Calculated properties

We ran r2SCAN, with faces that a learned potential relaxed and DFT didn't on alpha-Gd$_{2}$S$_{3}$ and found that its formation energy of a 5 nm nanoparticle from MLIP-relaxed slabs (no DFT relaxation) is -2.184 eV atom⁻¹.
We ran r2SCAN+rVV10, with faces that a learned potential relaxed and DFT didn't on TlMo3Te3 (P63/m) and found that its formation energy of a 5 nm nanoparticle from MLIP-relaxed slabs (no DFT relaxation) is -0.242 eV atom⁻¹.
When 1T-NiTe2 (P-3m1) (face: (0 0 1)) is calculated with r2SCAN+rVV10, with faces that a learned potential relaxed and DFT didn't, the formation energy of a 5 nm nanoparticle from MLIP-relaxed slabs (no DFT relaxation) is -0.143 eV atom⁻¹.
When Nb2O5 (Pmmn) is calculated with r2SCAN, with faces that a learned potential relaxed and DFT didn't, the formation energy of a 5 nm nanoparticle from MLIP-relaxed slabs (no DFT relaxation) is -2.774 eV atom⁻¹.
When R8 Sn (R-3) is calculated with PBEsol, with faces that a learned potential relaxed and DFT didn't, the formation energy of a 5 nm nanoparticle from MLIP-relaxed slabs (no DFT relaxation) is 0.225 eV atom⁻¹.
We ran r2SCAN, with faces that a learned potential relaxed and DFT didn't on Mg3Be4P4H2 (R-3m) and found that its formation energy of a 5 nm nanoparticle from MLIP-relaxed slabs (no DFT relaxation) is -0.392 eV atom⁻¹.
We ran r2SCAN, with faces that a learned potential relaxed and DFT didn't on tetragonal Fe$_{5}$Te$_{4}$ (I4/m, tetragonal) and found that its formation energy of a 5 nm nanoparticle from MLIP-relaxed slabs (no DFT relaxation) is 0.018 eV atom⁻¹.
When LuO(OH) (I4/m) is calculated with r2SCAN, with faces that a learned potential relaxed and DFT didn't, the formation energy of a 5 nm nanoparticle from MLIP-relaxed slabs (no DFT relaxation) is -2.700 eV atom⁻¹.
We ran r2SCAN+rVV10, with faces that a learned potential relaxed and DFT didn't on Al2SnS4 (Pnna) and found that its formation energy of a 5 nm nanoparticle from MLIP-relaxed slabs (no DFT relaxation) is -0.946 eV atom⁻¹.
When tetragonal CsCu$_{3}$O$_{4}$ (P4/mmm, tetragonal) is calculated with r2SCAN+U+rVV10, with faces that a learned potential relaxed and DFT didn't, the formation energy of a 5 nm nanoparticle from MLIP-relaxed slabs (no DFT relaxation) is -0.809 eV atom⁻¹.
When monoclinic As$_{10}$MgSi$_{8}$ (C2/m, monoclinic) is calculated with r2SCAN+rVV10, with faces that a learned potential relaxed and DFT didn't, the formation energy of a 5 nm nanoparticle from MLIP-relaxed slabs (no DFT relaxation) is 0.042 eV atom⁻¹.
When Si is calculated with r2SCAN, with faces that a learned potential relaxed and DFT didn't, the formation energy of a 5 nm nanoparticle from MLIP-relaxed slabs (no DFT relaxation) is 0.273 eV atom⁻¹.
We ran PBEsol, with faces that a learned potential relaxed and DFT didn't on cubic perovskite KZnF3 and found that its formation energy of a 5 nm nanoparticle from MLIP-relaxed slabs (no DFT relaxation) is -2.489 eV atom⁻¹.
When rhombohedral LaNd$_{2}$O$_{4}$ (R-3m, rhombohedral) is calculated with r2SCAN, with faces that a learned potential relaxed and DFT didn't, the formation energy of a 5 nm nanoparticle from MLIP-relaxed slabs (no DFT relaxation) is -3.248 eV atom⁻¹.
When orthorhombic F$_{8}$InLi$_{2}$Rh (P2$_{1}$2$_{1}$2, orthorhombic) is calculated with r2SCAN, with faces that a learned potential relaxed and DFT didn't, the formation energy of a 5 nm nanoparticle from MLIP-relaxed slabs (no DFT relaxation) is -2.537 eV atom⁻¹.
When GaO$_{4}$V$_{2}$ spinel (Fd-3m, cubic) is calculated with PBEsol, with faces that a learned potential relaxed and DFT didn't, the formation energy of a 5 nm nanoparticle from MLIP-relaxed slabs (no DFT relaxation) is -1.956 eV atom⁻¹.
When orthorhombic BaFS (Cmce, orthorhombic) is calculated with r2SCAN, with faces that a learned potential relaxed and DFT didn't, the formation energy of a 5 nm nanoparticle from MLIP-relaxed slabs (no DFT relaxation) is -2.811 eV atom⁻¹.
We ran r2SCAN, with faces that a learned potential relaxed and DFT didn't on cubic BaHg$_{3}$Te$_{5}$Zn (P2$_{1}$3, cubic) and found that its formation energy of a 5 nm nanoparticle from MLIP-relaxed slabs (no DFT relaxation) is -0.527 eV atom⁻¹.
We ran r2SCAN+rVV10, with faces that a learned potential relaxed and DFT didn't on tetragonal BaCo$_{2}$Nd$_{2}$Si$_{2}$ (I4/mmm, tetragonal) and found that its formation energy of a 5 nm nanoparticle from MLIP-relaxed slabs (no DFT relaxation) is -0.333 eV atom⁻¹.
When monoclinic CuF$_{6}$K$_{3}$ (P2$_{1}$/c, monoclinic) is calculated with r2SCAN, with faces that a learned potential relaxed and DFT didn't, the formation energy of a 5 nm nanoparticle from MLIP-relaxed slabs (no DFT relaxation) is -2.512 eV atom⁻¹.
When tetragonal K$_{2}$MgS$_{4}$Si (I-42m, tetragonal) is calculated with r2SCAN+rVV10, with faces that a learned potential relaxed and DFT didn't, the formation energy of a 5 nm nanoparticle from MLIP-relaxed slabs (no DFT relaxation) is -1.304 eV atom⁻¹.
When cubic Cu$_{3}$Li$_{4}$P$_{4}$Ta (P-43m, cubic) is calculated with r2SCAN+rVV10, with faces that a learned potential relaxed and DFT didn't, the formation energy of a 5 nm nanoparticle from MLIP-relaxed slabs (no DFT relaxation) is -0.508 eV atom⁻¹.
When monoclinic B$_{2}$CuO$_{4}$ (P2$_{1}$/c, monoclinic) is calculated with r2SCAN, with faces that a learned potential relaxed and DFT didn't, the formation energy of a 5 nm nanoparticle from MLIP-relaxed slabs (no DFT relaxation) is -1.947 eV atom⁻¹.
When triclinic H$_{2}$Mg$_{2}$O$_{12}$RhSb$_{3}$ (P-1, triclinic) is calculated with PBEsol, with faces that a learned potential relaxed and DFT didn't, the formation energy of a 5 nm nanoparticle from MLIP-relaxed slabs (no DFT relaxation) is -1.461 eV atom⁻¹.